When 2H-SiC in P63mc (started as wurtzite) is calculated with HSE06@PBE, the calculated smallest direct gap is 5.044 eV. Experiment gives SiC (3C, F-43m) a smallest direct gap of 6.0 eV (298 K).

When Mn6MgInC2 in Fm-3m (spins ferromagnetic) is calculated with GGA-PBEsol, the volume is 11.4 Å³ per atom.